{"compound": "Sc3Pt2Ag", "space_group": "P4/mmm", "method": "MACE-MPA-0 (machine-learned potential)", "lowest optical phonon at the zone centre (negative if imaginary) [cm⁻¹]": 59.20}
{"compound": "half-Heusler YNiBi", "system": "biaxially strained by +2% in the (001) plane", "method": "optB88-vdW", "lowest optical phonon at the zone centre (negative if imaginary) [cm⁻¹]": 137.4}
{"compound": "C₅H₁₀N₂NiO₈", "space_group": "P1̄", "system": "P = 4 GPa", "method": "BEEF-vdW", "lowest optical phonon at the zone centre (negative if imaginary) [cm⁻¹]": 49.81}
{"compound": "ScMnSn", "space_group": "Pnma", "method": "PET-OMat-S (machine-learned potential)", "lowest optical phonon at the zone centre (negative if imaginary) [cm⁻¹]": 58.89}
{"compound": "Sr₂LaNbO₆", "space_group": "C2/m", "method": "MACE-MPA-0 (machine-learned potential)", "lowest optical phonon at the zone centre (negative if imaginary) [cm⁻¹]": -29.88}
{"compound": "ScRh₂Ga", "space_group": "Cmcm", "method": "GGA-PBEsol", "lowest optical phonon at the zone centre (negative if imaginary) [cm⁻¹]": 71.02}
{"compound": "Sc₂Mg₃Ge", "space_group": "Pm", "method": "PET-OMat-S (machine-learned potential)", "lowest optical phonon at the zone centre (negative if imaginary) [cm⁻¹]": 85.94}
{"compound": "BaMo₂O₅", "space_group": "C2/m", "method": "PET-OMat-S (machine-learned potential)", "lowest optical phonon at the zone centre (negative if imaginary) [cm⁻¹]": -165.8}
{"compound": "Sc₃In₃HfSe₈", "space_group": "R3̄m", "method": "MACE-MPA-0 (machine-learned potential)", "lowest optical phonon at the zone centre (negative if imaginary) [cm⁻¹]": 35.14}
{"compound": "Ti4CoAg3", "space_group": "P4/mmm", "method": "PET-OMat-S (machine-learned potential)", "lowest optical phonon at the zone centre (negative if imaginary) [cm⁻¹]": 49.72}
{"compound": "Li₈Hg", "space_group": "I4/mmm", "method": "AM05", "lowest optical phonon at the zone centre (negative if imaginary) [cm⁻¹]": 120.6}
{"compound": "CoZn", "space_group": "Pmmn", "method": "HSE", "remark": "doubtful: it relaxed to a cell whose proportions differ from the given one's by over 8%", "lowest optical phonon at the zone centre (negative if imaginary) [cm⁻¹]": 83.13}
{"compound": "Cd₄Zn₂Se₅Te", "space_group": "P3m1", "method": "PET-MAD-S 1.6 (machine-learned potential)", "lowest optical phonon at the zone centre (negative if imaginary) [cm⁻¹]": 22.31}
{"compound": "Nb₂BiN₆", "space_group": "C2/m", "method": "MACE-MPA-0 (machine-learned potential)", "remark": "doubtful: it relaxed to a cell whose proportions differ from the given one's by over 8%", "lowest optical phonon at the zone centre (negative if imaginary) [cm⁻¹]": 49.67}
{"compound": "Pt₃Al₄", "space_group": "R3̄m", "method": "SevenNet-l3i5 (machine-learned potential)", "lowest optical phonon at the zone centre (negative if imaginary) [cm⁻¹]": 57.25}
{"compound": "Cu₃BiSe₄", "space_group": "I4̄2m", "method": "PET-OMat-S (machine-learned potential)", "lowest optical phonon at the zone centre (negative if imaginary) [cm⁻¹]": 51.60}
{"compound": "NaIn3P2Te2", "space_group": "P-4m2", "method": "GGA-PBEsol", "lowest optical phonon at the zone centre (negative if imaginary) [cm⁻¹]": 20.04}
{"compound": "InCo₂AsP", "space_group": "Fmm2", "method": "MACE-MPA-0 (machine-learned potential)", "remark": "doubtful: it relaxed to a cell whose proportions differ from the given one's by over 8%", "lowest optical phonon at the zone centre (negative if imaginary) [cm⁻¹]": 77.99}
{"compound": "Ti₃WCu₃", "space_group": "R3m", "method": "EAM (force field)", "lowest optical phonon at the zone centre (negative if imaginary) [cm⁻¹]": 38.27}
{"compound": "Zr₄VN₅", "space_group": "R3̄m", "method": "PET-OMAD-S (machine-learned potential)", "lowest optical phonon at the zone centre (negative if imaginary) [cm⁻¹]": 111.5}
{"compound": "Al₄N₃P", "space_group": "R3m", "method": "PET-OMat-S (machine-learned potential)", "lowest optical phonon at the zone centre (negative if imaginary) [cm⁻¹]": 111.7}
{"compound": "FePbSi", "space_group": "Ima2", "method": "MACE-MPA-0 (machine-learned potential)", "remark": "not the ground state", "lowest optical phonon at the zone centre (negative if imaginary) [cm⁻¹]": 60.81}
{"compound": "Sr₃In₂O₅Te", "space_group": "P4/mmm", "method": "SevenNet-l3i5 (machine-learned potential)", "lowest optical phonon at the zone centre (negative if imaginary) [cm⁻¹]": -113.9}
{"compound": "BaRu2AsP", "space_group": "I4mm", "method": "HSE", "lowest optical phonon at the zone centre (negative if imaginary) [cm⁻¹]": 76.75}
{"compound": "NbW₄", "space_group": "I4/m", "method": "PET-OMat-S (machine-learned potential)", "lowest optical phonon at the zone centre (negative if imaginary) [cm⁻¹]": 139.1}
{"compound": "Rb₃SbF₆", "space_group": "R3", "method": "SevenNet-l3i5 (machine-learned potential)", "lowest optical phonon at the zone centre (negative if imaginary) [cm⁻¹]": 74.38}
{"compound": "Fe₂In₃", "space_group": "P3̄m1", "method": "r²SCAN", "lowest optical phonon at the zone centre (negative if imaginary) [cm⁻¹]": 71.99}
{"compound": "C8H10Sb2", "space_group": "P21/c", "method": "rVV10", "lowest optical phonon at the zone centre (negative if imaginary) [cm⁻¹]": 49.23}
{"compound": "ordered Mg₀.₂₅Zn₀.₇₅Co", "space_group": "P4/mmm", "method": "HSE", "lowest optical phonon at the zone centre (negative if imaginary) [cm⁻¹]": 99.12}
{"compound": "CaAs₂O₄", "space_group": "I4/mmm", "method": "GGA-PBEsol", "lowest optical phonon at the zone centre (negative if imaginary) [cm⁻¹]": -330.2}
{"compound": "BaBiAsO6", "space_group": "P312", "method": "GGA-PBEsol", "lowest optical phonon at the zone centre (negative if imaginary) [cm⁻¹]": 89.28, "mean electronic relative permittivity": 4.230, "long-wavelength refractive index (mean over directions)": 2.057}
{"compound": "Mg₂ZnO₃", "space_group": "I4/mmm", "system": "biaxially strained by +0.5% in the (100) plane", "method": "GGA-PBEsol", "lowest optical phonon at the zone centre (negative if imaginary) [cm⁻¹]": 157.9, "mean electronic relative permittivity": 3.857, "long-wavelength refractive index (mean over directions)": 1.964}